DFT results

We ran LDA on As substituting for S (site 3 of 5) in NbW3S5Te3 in P3m1 (1 in 15) (remark: doubtful: it includes the strain energy of another functional's geometry) and found that its substitution energy is 1.67 eV.

When Mn incorporated on the Cr sublattice (MnCr) in intermetallic CrPt6In in P4/mmm (substitution level 1/4) is calculated with PBEsol+DMFT, the largest lasting moment of a d shell in the paramagnet is 4.008 μB and the largest instantaneous moment of a d shell is 4.106 μB.

We ran r2SCAN on the (110) face of intermetallic Y8Zn2In in C2/m (d_slab = 9.6 Å) and found that its mean distance to the nearest neighbour is 3.012 Å, its distance between the film's outermost nuclei is 8.992 Å and its shortest distance between two atoms is 2.849 Å.

We ran PBEsol on Er substituting for Al (site 2 of 4) in Al6N5As in R3 (1 in 12) and found that its net spin moment of the cell is 3 μB and its largest spin moment on one atom is 2.743 μB.

We ran PBEsol+SOC on Y substituting for U in UAsSb in P4/nmm (1 in 8) and found that its density of states within about 0.4 eV of the Fermi level is 1.345 states/eV per atom, its net spin moment of the cell is 1.725 μB, its largest spin moment on one atom is 1.324 μB and its largest orbital moment on one atom, in size is 2.130 μB.

When a neutral Si-on-Ni antisite defect (SiNi) in titanium nickel silicide TiNiSi4 in C2/m (36-atom supercell, referenced to the pure elements) is calculated with r2SCAN, the defect formation energy is 3.60 eV.

When BaSeS in Cmcm is calculated with HSE06+D3, the calculated smallest direct gap is 2.124 eV.

When the (110) face of chalcopyrite CuBSe2 (d_slab = 5.6 Å) is calculated with r2SCAN, the surface energy is 0.30 J/m².

We ran r2SCAN on a neutral missing F atom (VF) in Ag6Mo2O7F3Cl in P3m1 (38-atom supercell, referenced to the pure elements) (remark: doubtful: it includes the strain energy of another functional's geometry) and found that its defect formation energy is 5.05 eV.

When Zn3Se2Te in P63mc is calculated with PET-OMat-S (machine-learned potential), the bulk modulus is 50 GPa.

When a neutral O self-interstitial (O_i) in α-BiSeO3Cl (supercell of 24 atoms) is calculated with HSE06, the largest shift of a host atom is 0.957 Å.

We ran HSE06 on Cl substituting for F (site 2 of 5) in Ag3HfF7 in Cm (14.3% Cl) and found that its calculated widest gap near the Fermi level is 3.952 eV and its calculated gap between filled and empty levels is 3.952 eV.

We ran DD-r2SCANH on Si incorporated on the Sn sublattice (SiSn) (site 1 of 2) in tin sulfide SnS2 in R-3m (substitution level 1/12) and found that its calculated widest gap near the Fermi level is 2.302 eV and its calculated gap between filled and empty levels is 2.302 eV. Measurements on undoped SnS2 (P-3m1) find a band gap of 2.31 eV.

We ran PBEsol on a neutral missing Te atom (VTe) in Hg4S2SeTe in I-42m (supercell of 32 atoms) and found that its calculated gap between filled and empty levels is 0.184 eV.

We ran r2SCAN on the (11-20) face of magnesium silver chloride MgAgCl3 in R-3 (d_slab = 9.7 Å) and found that its calculated band gap is 3.42 eV.

We ran HSE06 on the (010) face of CdSiPAs in Cc (d_slab = 4.1 Å) and found that its calculated band gap is 1.79 eV.

When a neutral missing Ti atom (VTi) (site 1 of 2) in niobium tungsten titanium oxide NbWTi2O8 in Cmm2 (supercell of 24 atoms) is calculated with SG4, the density of states within about 0.4 eV of the Fermi level is 0.257 states/eV per atom.

We ran TPSSh on a neutral Ga-on-Se antisite (site 1 of 3) in InGa3Se3S in R3m (32-atom cell) (remark: doubtful) and found that its net spin moment of the cell is 0.000 μB and its largest spin moment on one atom is 0.000 μB.

When Ti incorporated on the Sc sublattice (TiSc) (8-fold site) in scandium germanide Sc5Ge3 in P63/mcm (substitution level 1/20) is calculated with r2SCAN, the substitution energy is 0.56 eV.

When a neutral I-on-Ru antisite defect (IRu) in ruthenium iodide RuI3 in P63/mcm (supercell of 24 atoms, under iodine-rich conditions) is calculated with GAM (remark: doubtful: it includes the strain energy of another functional's geometry), the defect formation energy is 1.66 eV.

When the barium copper cadmium sulfide Ba2Cu2Cd2S5 in C2/m is calculated with PBEsol, the transverse speed of sound in a polycrystal is 2.110 km/s and the elastic Debye temperature is 249.5 K.

We ran PBEsol on the (110) face of intermetallic Ti5Rh4Pt in P4/mmm (d_slab = 4.1 Å) and found that its surface energy is 2.15 J/m².

When the (100) face of rubidium silver chloride Rb2AgCl7 in C2/m (d_slab = 10.0 Å) is calculated with HISS, the ionization potential is 7.34 eV.

When Nb incorporated on the Zr sublattice (NbZr) (site 3 of 3) in Zr5C3N2 in C2/m (substitution level 1/15) is calculated with r2SCAN+SOC, the density of states within about 0.4 eV of the Fermi level is 0.242 states/eV per atom.

We ran LDA on the (100) face of barium gold zinc silicide BaAuZn2Si in I4mm (d_slab = 6.6 Å) and found that its density of states within about 0.2 eV of the Fermi level is 0.475 states/eV per atom.

When Cr substituting for Si in Ag2ZnSiO4 in Pc (1 in 4) is calculated with HSE06, the substitution energy is 3.50 eV.

When Ca3Pd4Sn2 in C2/m is calculated with SevenNet-l3i5 (machine-learned potential), the lowest optical phonon at the zone centre (negative if imaginary) is 42.73 cm⁻¹.

We ran r2SCAN on Y2Sc5N7 in Immm and found that its lattice constant a is 3.258 Å, its lattice constant b is 4.639 Å and its lattice constant c is 22.88 Å.

We ran PBEsol on the platinum silicide PtSi2 in Fm-3m and found that its volume is 15.9 Å³ per atom.

When intermetallic MgScPd4Ga2 in R-3m is calculated with HSE06 (remark: doubtful: it includes the strain energy of another functional's geometry), the energy of formation is -0.95 eV per atom.

When intermetallic ScRhAu2 in I-4m2 is calculated with PBEsol, the bulk modulus is 171 GPa.

We ran PBEsol on the (100) surface of Ag2SnTe3 in Cmc21 (6.7 Å film) and found that its ionization potential is 5.12 eV.